Simulation summary

r2SCAN meta-GGA gives Au4Pd3Mg (C222) an average net Bader charge per Mg atom of 1.64 e, an average net Bader charge per Pd atom of -0.17 e and an average net Bader charge per Au atom of -0.28 e. r²SCAN+rVV10 gives YTeS (Immm) an average net Bader charge per Y atom of 1.96 e, an average net Bader charge per Te atom of -0.63 e and an average net Bader charge per S atom of -1.34 e. r²SCAN+rVV10 gives Cu2SbSe3 (C2/m) an average net Bader charge per Cu atom of 0.41 e, an average net Bader charge per Sb atom of 0.99 e and an average net Bader charge per Se atom of -0.60 e. r²SCAN+rVV10 predicts that Bi2Sr6NSe (P21/c) has an average net Bader charge per Sr atom of 1.33 e, an average net Bader charge per Bi atom of -2.17 e, an average net Bader charge per N atom of -2.06 e and an average net Bader charge per Se atom of -1.59 e. r2SCAN meta-GGA predicts that Al8Mn4Tm (I4/mmm) has an average net Bader charge per Tm atom of 1.49 e, an average net Bader charge per Mn atom of -1.27 e and an average net Bader charge per Al atom of 0.45 e. r2SCAN meta-GGA gives Ni2RuIrAl4 (R-3m) an average net Bader charge per Ni atom of -0.97 e, an average net Bader charge per Ru atom of -2.98 e, an average net Bader charge per Ir atom of -3.38 e and an average net Bader charge per Al atom of 2.08 e. r2SCAN meta-GGA gives HoSeO3F (P21/c) an average net Bader charge per Ho atom of 2.32 e, an average net Bader charge per Se atom of 2.12 e, an average net Bader charge per O atom of -1.21 e and an average net Bader charge per F atom of -0.80 e. r²SCAN+rVV10 gives ULaNaS4 (Imma) an average net Bader charge per Na atom of 0.87 e, an average net Bader charge per La atom of 1.93 e, an average net Bader charge per U atom of 2.14 e and an average net Bader charge per S atom of -1.23 e. r2SCAN meta-GGA gives SrIn5Al (P4/mmm) an average net Bader charge per Sr atom of 1.27 e, an average net Bader charge per In atom of -0.33 e and an average net Bader charge per Al atom of 0.40 e. r2SCAN meta-GGA predicts that Ir2YLaP2O2 (P4mm) has an average net Bader charge per La atom of 1.99 e, an average net Bader charge per Y atom of 2.14 e, an average net Bader charge per Ir atom of -0.42 e, an average net Bader charge per P atom of -0.26 e and an average net Bader charge per O atom of -1.38 e. r2SCAN meta-GGA predicts that Cu4Pd7Ni (P-1) has an average net Bader charge per Ni atom of 0.39 e, an average net Bader charge per Pd atom of -0.19 e and an average net Bader charge per Cu atom of 0.24 e. r2SCAN meta-GGA predicts that MnPd9Ag2 (P4/mmm) has an average net Bader charge per Mn atom of 0.99 e, an average net Bader charge per Pd atom of -0.15 e and an average net Bader charge per Ag atom of 0.16 e.